Simulation summary

the gas-phase reaction SnMe3(SiCl3) → SnMe3 + SiCl3 was studied in a collision-limit estimate on ωB97M(2)//PBE0-D3(BJ) (remark: not checked against measurements), where its log10(k∞,max/s⁻¹) at 200 °C equals -13.7, its log10(k∞,max/s⁻¹) at 300 °C equals -7.9 and its log10(k∞,max/s⁻¹) at 400 °C equals -3.8. Strontium substituting for silicon (Sr(Si)) in zinc-blende Ge0.5Si0.5 was studied in DD-RSH-CAM (remark: a charge may not be stable; not converged with the cell's size), where its (−/2−) CTL above the VBM equals 0.79 eV and its (−/2−) CTL below the CBM equals 0.21 eV. The reaction O-H* + HfCl4 → O-HfCl3* + HCl at a full inhibitor layer of acetic acid (bound by AcOH + OH* → C2H3O2* + H2O; 3.4 per nm²) on a-SiO2 slab with 4.1 surface OH per nm² (A = 1.45 nm², P = 10 Pa) was studied in transition-state theory on HSE06-D3(BJ)//r²SCAN+rVV10 (remark: not checked against measurements; one patch of a glass that a learned potential made; the slab has a lower form; with estimated vibrations), where its Arrhenius activation energy for reaction from the adsorbed state (250 °C) equals 1.28 eV, its log10 of the surface reaction rate constant relative to the adsorbed state, k in s⁻¹, T = 250 °C equals 0.8 and its log10 of the reactive sticking coefficient at 250 °C equals -3.8. Within PBEsol ΔSCF on r²SCAN+rVV10 geometries, a Cl atom (in Cl5Si2; bonded to Si; one of 5 alike) of the adsorbed product of the step N-H* + Si2Cl6 → N-Si(SiCl3)Cl2* + HCl (SiCl3 = trichlorosilyl) on β-Si3N4(0001) with 6.0 NH2 and 6.0 NH per nm² (coverage 0.67 per nm²) (remark: its lab check passed, but had no case like this; the product may have lower forms) is found to have a Cl 2p3/2 core ionization energy (relative to the vacuum level of the surface with no adsorbate, calibrated using one experimental peak) of 204.67 eV. Within HSE06 hybrid DFT, a Si atom (bonded to 4 O at 1.59 to 1.61 Å; 6.1 Å into the amorphous SiO2 from the interface) in a stack of a-HfO2/a-SiO2 stack (model 2) (remark: one small model of the interface) is found to have a ground-state IAO charge of Si of 1.85 e. Within transition-state theory on r²SCAN+rVV10, the reaction Ru(EtCp)2 → C14H17Ru* + H* (by C-H scission, on the surface's metal atoms; Ru(EtCp)2 = bis(ethylcyclopentadienyl)ruthenium) at a full inhibitor layer of pivalic acid (bound by tBuCOOH → C5H9O2* + ½ H2; 3.9 per nm²) on bare TiN(100) (1.78 nm² cell, gas at 10 Pa) (remark: not checked against measurements; from a constrained structure, not a true saddle; its electronic state is in doubt; the final products' energy is unknown; the reference layer relaxed to a lower form; with estimated vibrations) is found to have a lg(r_net / s⁻¹) per site, competing pathways excluded, T = 150 °C of -30.0, a lg(r_net / s⁻¹) per site, competing pathways excluded, T = 250 °C of -24.4 and a lg(r_net / s⁻¹) per site, competing pathways excluded, T = 350 °C of -20.6. Within HSE06 on r²SCAN geometries, an O atom (bonded to 2 Ga and 1 Zn; 3.74 Å from the defect) at interstitial H (charge -1; as H on metal; nearest metals Ga at 1.7 Å, In at 1.9 Å, Zn at 2.7 Å, In at 3.1 Å and Zn at 3.2 Å) in non-crystalline In–Ga–Zn oxide with [In]:[Ga]:[Zn] = 1:1:2 (remark: such values missed their lab check; a learned potential made the glass; usually not the lowest form at this charge) is found to have a ¹⁷O quadrupolar coupling constant C_Q of -5.04 MHz. the hexagonal WAl5 (10-11) surface (P6322, No. 182) (outer planes as cut: Al/W/Al/Al at depths of 0.0/0.3/0.6/1.0 Å) was studied in r²SCAN+rVV10//rev-vdW-DF2 (remark: not checked against measurements), where its work function φ equals 4.1 eV. the gas-phase dissociative electron attachment e⁻ + Hf(NMe2)2(NEtMe) → Hf(NMe2)2⁻ + NEtMe was studied in B2GP-PLYP-D3(BJ)//ωB97X-D3(BJ) (remark: not checked against measurements), where its thermodynamic threshold (T = 0 K) equals 3.83 eV. Within rev-vdW-DF2//r²SCAN+rVV10, the removal of one surface atom as H2O(g) on (010)-oriented β-Ga2O3 with a hydroxylated surface (5.8 bridging and 5.8 terminal OH per nm²), treated with HF to an adsorbed density of 1.5 nm⁻² (surface unit cell of 1.37 nm²) (remark: not checked against measurements; an upper bound) is found to have a removal energy of the most easily removed site found, with surface species providing any ligands of 0.93 eV. Within LAK with a full core hole on r²SCAN geometries, an O atom (neighbours Ga at 1.83 Å (which has 4 O), Zn at 1.94 Å (4 O), In at 2.10 Å (5 O); 3.05 Å from the defect) at an O vacancy (charge +2; the missing O was bonded to 1 In, 2 Ga and 1 Zn; nearest metals Ga at 2.1 Å, Ga at 2.2 Å, In at 2.7 Å, Ga at 3.0 Å and Zn at 3.1 Å) in amorphous In-Ga-Zn oxide (In:Ga:Zn = 2:1:1) (remark: such values missed their lab check; a learned potential made the glass; includes a lasting rearrangement of the glass) is found to have an O K-edge absorption onset shift relative to the same atom without the defect of -0.02 eV and an E_centroid(with defect) − E_centroid(without defect) for the same atom's O K-edge absorption of 0.03 eV. One Ar atom in amorphous SiO2 with one OH group to six Si (modelled as Si36O75H6) (at one cell's bottleneck, in a ring of 11 Si and 11 O atoms, centred 1.51 Å from the nearest atom of the undisturbed glass, closest contact Ar to H 2.49 Å) was studied in PBE0-D3(BJ) on r²SCAN+rVV10 geometries (remark: not checked against measurements; the glass is a bond-switching model), where its bottleneck energy of the easiest permeation path through the glass, relative to the permeant in vacuum equals 1.45 eV and its diffusion barrier (highest point on the lowest-barrier path through the glass, relative to the lowest-energy site) equals 1.63 eV. Within r²SCAN + T-matrix and Boltzmann transport, phosphorus substituting for aluminum (P(Al)) in 2H-AlN (uncharged defects, concentration 1×10^20 cm^-3) (remark: this method missed its lab check) is found to have a lattice thermal conductivity perpendicular to the c axis at 300 K of 146 W/mK and a κph(300 K) along c of 128 W/mK. the ligand-exchange pathway from MoF6 + BH3 to MoHF5 + BH2F in the gas phase was studied in PW6B95-D3(BJ)//ωB97X-D3(BJ) (remark: not checked against measurements), where its enthalpy change from reactants to products at 298 K equals -39.2 kJ/mol. Within PBE0-D3(BJ)/SMD//B3LYP-D4, the aqueous cleavage of the Si-N bond of Si(SiH3)(NH2)2-NHSiH3 (a cluster model of silicon-rich nitride) by water (helped by H3PO4) (3 further explicit waters, etchant at 1 mol/L, a second alternative to the lowest path found, associative path) (remark: this method missed its lab check; ωB97M-V's Si-N barriers are far below those from measured etch rates) is found to have a ΔG‡ at 25 °C (maximum rise in G from the reactants or any prior minimum) of 66.9 kJ/mol. the C + Os system (two neutral atoms in free space) (lowest electronic state identified) was studied in scalar-relativistic r²SCAN, where its energy difference ΔE between the second-lowest and lowest electronic configurations found at a separation of 0.9 Å equals 0.63 eV, its energy difference ΔE between the second-lowest and lowest electronic configurations found at a separation of 1 Å equals 0.04 eV, its energy difference ΔE between the second-lowest and lowest electronic configurations found at a separation of 1.1 Å equals 0.44 eV, its energy difference ΔE between the second-lowest and lowest electronic configurations found at a separation of 1.2 Å equals 0.30 eV, its energy difference ΔE between the second-lowest and lowest electronic configurations found at a separation of 1.3 Å equals 0.35 eV and its energy difference ΔE between the second-lowest and lowest electronic configurations found at a separation of 1.4 Å equals 0.35 eV. Within HSE06 on r²SCAN+rVV10 geometries, Gd in place of Hf paired with a vacancy of O at the 180° domain wall on (010) in polar orthorhombic (Pca21) HfO2 (with the tetragonal pattern kept and the polar layers in register, charge +1, defect at (0, 0, 0) and (0.25, -0.25, -0.25) of the non-polar parent's cell, 3-fold O site, one defect per 53 Å² of wall) (remark: not checked against measurements; the defect's form is only metastable; uncorrected for its images' field, which can attract the wall; the defect changes its form as the wall passes) is found to have a magnitude of the defect energy difference between the two domains of 0.127 eV. The reaction AsH3(g) → AsH2* + H* (dissociative adsorption) at the two atoms of one dimer (bare Si and bare Si) on clean Si(001)-(2×1) with a subsurface Sn atom under the reaction site (surface cell area 2.36 nm²) was studied in transition-state theory on HSE06-D3(BJ)//r²SCAN+rVV10 (remark: r2SCAN+rVV10 missed its lab check on barriers), where its log₁₀ of the rate of crossing the barrier from the gas, per free site, in s⁻¹, at p = 1 Torr and T = 800 °C equals 4.5 and its log₁₀ of the rate of crossing the barrier from the gas, per free site, in s⁻¹, at p = 1 Torr and T = 1000 °C equals 4.3. Within ωB97M-V//ωB97X-D3(BJ), the gas-phase dissociative electron attachment e⁻ + PdCp(NH2) → Pd(NH2) + Cp⁻ (remark: not checked against measurements) is found to have a thermodynamic threshold (T = 0 K) of 0.32 eV. the reactant complex of the gas-phase ligand exchange MoH2Cp2 + Al(CH3)2Cl → MoHCp2Cl + AlH(CH3)2 (S = 0) was studied in PW6B95-D3(BJ)//ωB97X-D3(BJ) (remark: not checked against measurements), where its 298 K enthalpy referenced to the isolated reactants equals -97.3 kJ/mol. CCNH adsorbed on the Ni/Si-terminated NiSi(111) surface was studied in rev-vdW-DF2, where its net adsorbate charge (Bader partitioning of the electron density) equals -2.79 e, its adsorption-induced work function shift Δφ for a surface area of 1.16 nm² per adsorbate equals -0.33 eV and its highest harmonic vibrational frequency of the adsorbate equals 3359 cm⁻¹. Within r2SCAN meta-GGA, near-interface N_O in an a-Al2O3/a-InGaZnO4 stack (depth in a-InGaZnO4 = 0.2 Å, relative to interface 1) (remark: one site in one model; a metastable level in HSE06; the glass itself may hold the carrier; includes a wider rearrangement of the stack; the same calculation in HSE06 missed its lab check) is found to have a Fermi level above the amorphous InGaZnO4 VBM at which charge states +4 and +3 have equal formation energy of 1.10 eV and a Fermi level above the amorphous InGaZnO4 VBM at which charge states +3 and +2 have equal formation energy of 0.74 eV. Within CCSD(T)//ωB97X-D3(BJ), the gas-phase ion-pair formation e⁻ + AlMe(iPr) → AlMe⁺ + iPr⁻ + e⁻ (remark: not checked against measurements) is found to have a thermodynamic threshold (T = 0 K) of 9.48 eV. the RuO3(OH)* → RuO4* + H* step on ruthenium/silicon-terminated CsCl-type RuSi(110) was studied in harmonic transition-state theory on optB88-vdW//rev-vdW-DF2 (remark: the same calculation in rev-vdW-DF2 missed its lab check on barriers), where its log₁₀ of the forward rate constant kf (s⁻¹) at 200 °C equals -1.4, its log₁₀ of the forward rate constant kf (s⁻¹) at 300 °C equals 1.1, its log₁₀ of the forward rate constant kf (s⁻¹) at 400 °C equals 2.9 and its lg(k_rev/s⁻¹) at 300 °C, site-normalised, unit coverages equals 3.8. Within optB88-vdW//rev-vdW-DF2, PF2 adsorbed on the Al/Ir-terminated IrAl(110) surface (remark: the same calculation in rev-vdW-DF2 missed its lab check) is found to have an E_form (ref. HF(g), PH3(g), H2(g)) of -2.84 eV. A Cl atom (bonded to 3 Mo of the surface) of the adsorbed product of the step TiCl4 → TiCl3* + Cl* on clean (110) surface of molybdenum (surface coverage 0.89 nm⁻²) was studied in r²SCAN+rVV10 (remark: the product may have lower forms), where its length of the shortest bond from chlorine to surface molybdenum equals 2.51 Å, its distance from Cl to the farthest surface Mo atom bonded to it equals 2.58 Å and its vertical distance above the highest heavy atom of the adsorbate-free surface equals 2.0 Å. Within rev-vdW-DF2, SiH2N(C(CH3)(NCH3))(CH3) adsorbed on Si-terminated MnP-type RhSi(011) (axes b < a < c) is found to have a net adsorbate charge (Bader partitioning of the electron density) of 0.10 e, an adsorption-induced work function shift Δφ for a surface area of 1.58 nm² per adsorbate of -1.27 eV and a highest harmonic vibrational frequency of the adsorbate of 3082 cm⁻¹. extra H atom at an interstitial site near the amorphous Al2O3/amorphous InGaZn4O7 interface (amorphous Al2O3 layer, 1.1 Å away from interface 1, bonded to 1 oxygen when the charge is +1, and to 1 gallium and 1 zinc when it is -1) was studied in r2SCAN meta-GGA (remark: one site in one model; one charge is only metastable; its depth differs with its charge; the same calculation in HSE06 missed its lab check), where its Fermi level above the amorphous InGaZn4O7 VBM at which charge states +1 and -1 have equal formation energy equals 2.68 eV. An O atom (bonded to 3 In and 1 Zn; 3.29 Å from the defect) at an O vacancy (charge +2; the missing O was bonded to 3 In and 1 Zn; nearest metals In at 2.3 Å, In at 2.7 Å, Zn at 2.7 Å, In at 2.8 Å and In at 3.4 Å) in non-crystalline In–Ga–Zn oxide with [In]:[Ga]:[Zn] = 5:1:3 was studied in r2SCAN meta-GGA (remark: not checked against measurements; a learned potential made the glass; includes a lasting rearrangement of the glass; without the cell's charged background, about 0.2 eV higher per unit of positive charge; with the core hole its sign may differ), where its O 1s binding energy shift in the initial-state approximation, relative to the O mean in the pristine film equals 0.22 eV and its defect-induced initial-state shift in the O 1s binding energy of the same atom equals -0.19 eV. Sb substituting for one Al atom in the first layer of the Al(111) surface was studied in r²SCAN+rVV10 on rescaled rev-vdW-DF2 geometries (remark: the same calculation in rev-vdW-DF2 missed its lab check on pure metals), where its E_form(Sb_Al) with respect to SbH3(g) − 3/2 H2(g) and solid Al equals -1.28 eV and its seg. energy (ref. like site at depth 4.7 Å, negative favors this site) equals -1.18 eV. Within HSE06 on r²SCAN geometries, an H atom (neighbours In at 1.78 Å (which has 5 O), Zn at 1.89 Å (3 O); nearest O at 2.53 and 2.66 Å) at an O vacancy holding two H (charge 0; as two H on metals; the missing O was bonded to 2 In and 1 Ga; nearest metals Ga at 1.8 Å, In at 2.3 Å, Zn at 2.8 Å, In at 2.9 Å and Zn at 3.5 Å) in amorphous phase of InGaZnO4 (270 K/ps quench) (remark: such values missed their lab check, which had only other elements; a learned potential made the glass; includes a lasting rearrangement of the glass) is found to have a ²H quadrupole coupling constant C_Q of 0.063 MHz and a ηQ of 0.13. wurtzite-structure GaN with 16.7% of its cation sites occupied by Sc ((0001) growth plane, +2% biaxial strain, one quasi-random Ga40Sc8N48 simulation cell, free of domain walls) was studied in DFT-LDA (remark: the same calculation in r2SCAN+rVV10 missed its lab check), where its effective piezoelectric coefficient d33,f of a clamped film along the film normal equals 6.49 pm/V.